r²SCAN run on MgBe2S3 (space group Cc) finished: vibrational free energy at 50 K = 63 meV/atom, vibrational free energy at 100 K = 62 meV/atom, vibrational free energy at 200 K = 54 meV/atom, vibrational free energy at 298 K = 39 meV/atom, vibrational free energy at 600 K = -45 meV/atom, vibrational free energy at 1000 K = -213 meV/atom
r2SCAN+rVV10 run on ZnSnSb2 (space group I-42d) finished: percent a-axis strain at 1% volumetric strain = 0.34, percent c-axis strain at 1% volumetric strain = 0.32
HSE06 + SOC run on LiBeAs (space group P4/nmm) finished: undoped conductivity σ along lattice vector a divided by scattering time τ at 900 K = 0.0011 ×10¹⁸ per Ω m s, intrinsic electrical conductivity in the c direction divided by the relaxation time at 900 K = 0.00023 ×10¹⁸ per Ω m s
r²SCAN run on SrCa2SbN (space group P4/mmm), temperature: 600 K finished: 50% thermal conductivity accumulation frequency at 100 nm grain size = 86 cm^-1, 90% thermal conductivity accumulation frequency at 100 nm grain size = 311 cm^-1
r²SCAN run on olivine Mn2GeS4 finished: one-dimensional rms displacement of Mn atoms at 0 K = 0.052 Å, one-dimensional rms displacement of Ge atoms at 0 K = 0.041 Å, one-dimensional rms displacement of S atoms at 0 K = 0.052 Å
r2SCAN and r2SCAN+rVV10 run on In2Se3 (space group Cc) finished: largest electro-optic tensor element r_ij = 12.5 pm/V, maximum n³r = 242 pm/V, max. EO figure of merit n³r/ε_r (ε_r parallel to the field) = 18.6 pm/V
r²SCAN run on MgCdS2 (space group R-3m) finished: average on-site force constant of Mg = 67 N/m, average on-site force constant of Cd = 72 N/m, average on-site force constant of S = 91 N/m
r²SCAN run on 6H-BaTcO3 (space group P63/mmc), temperature: 600 K finished: phonon thermal conductivity along the a axis = 2.9 W/m-K, lattice thermal conductivity κ_l in the b direction = 2.9 W/m-K, LTC along the c-axis = 2.6 W/m-K
r²SCAN run on Ag2MgSnS4 (space group I-4), XPS Ag 3d signal, reference: silver, in space group 225 finished: E_B measured from E_VBM = 367.14 eV, core-level shift (CLS) = -1.16 eV, initial-state core-level shift = -2.15 eV, final-state contribution to the CLS = 0.99 eV
HSE06 + SOC run on BaSrF4 (space group I41/amd), conduction electrons finished: thermoelectric power at 900 K and a carrier density of 1e+18 cm⁻³ = -550 μV/K, thermoelectric power at 900 K and a carrier density of 1e+19 cm⁻³ = -354 μV/K, thermoelectric power at 900 K and a carrier density of 1e+20 cm⁻³ = -170 μV/K
r2SCAN + SOC run on Ba5Sb2OSe (space group P4/mmm) (remark: The undoped crystal's own electrons and holes change the coefficient by 10 μV/K or more up to 10¹⁸ per cm³ at 900 K, and the second set's often at heavier doping and lower temperature too. Those values hang on the gap, and on giving electrons and holes the same relaxation time. r2SCAN usually makes a gap too narrow. HSE06 gives these bands a gap of 0.94 eV) finished: Seebeck coefficient at zero doping and 600 K with 1/τ(E) ∝ DOS(E) = -157 μV/K, Seebeck coefficient at zero doping and 900 K with 1/τ(E) ∝ DOS(E) = -99 μV/K
r²SCAN run on Ti5Ge3 (space group P63/mcm) finished: critical temperature T_c (Coulomb pseudopotential μ* = 0.10) = 0.00 K, critical temperature T_c (Coulomb pseudopotential μ* = 0.16) = 0.00 K